(CH$_3$)$_3$CNH$_2$/Ru(0001) precovered with p-cymene at a density of 0.6 nm⁻², 1.59 nm² cell, cymene: p-cymene / rev-vdW-DF2 / adsorbate net charge from Bader charge analysis 0.08 e / adsorption-induced work function change -0.55 eV / highest-frequency harmonic mode of the adsorbate 3325 cm-1